compound & symmetry & functional & conduction-band effective mass [m0] \\
\hline
GaAlNP & Pmc21 & r2SCAN meta-GGA & 0.23 \\